Calculated properties

When tetragonal Cu$_2$Te$_2$O$_5$Cl$_2$(100) [P-4] (outermost layer a half-occupied layer of O, subsurface Cl) is calculated with DFT-r2SCAN, the local moment on the copper atoms nearest the surface is 0.64 μB.
When orthorhombic V$_6$ZnAl$_5$(001) [Immm] (outermost layer V$_2$Al, subsurface Al) is calculated with DFT-r2SCAN, the local moment on the vanadium atoms nearest the surface is 2.33 μB.
We ran DFT-r2SCAN on the (11-20) surface of BaIrF6 [R-3] (ending in F over F, F and BaIr) and found that its local moment on the iridium atoms nearest the surface is 0.50 μB.
We ran r²SCAN+U on monoclinic SrV(AsO$_4$)$_2$(101) [C2/m] (outermost layer O, subsurface O and 2 O) and found that its local moment on the vanadium atoms nearest the surface is 0.78 μB.
We ran DFT-r2SCAN on fcc RhH(100) (outermost layer RhH, subsurface RhH) and found that its local moment on the rhodium atoms nearest the surface is 0.33 μB.
When the (10-11) surface of CeNi2Al3 [P6/mmm] (ending in half a plane of Al over Ni) is calculated with DFT-r2SCAN, the local moment on the cerium atoms nearest the surface is 0.85 μB.
We ran DFT-r2SCAN on tetragonal CmSi$_2$(112) [I4$_1$/amd] (outermost layer Si, subsurface Cm) and found that its atomic-sphere moment μ$_{Cm}$ per atom in the outermost Cm layer is 6.81 μB.
We ran r²SCAN+U on kotoite-type Mn$_3$(BO$_3$)$_2$(010) (outermost layer O, subsurface B, 2 O and 3 Mn) and found that its local moment on the manganese atoms nearest the surface is 4.08 μB.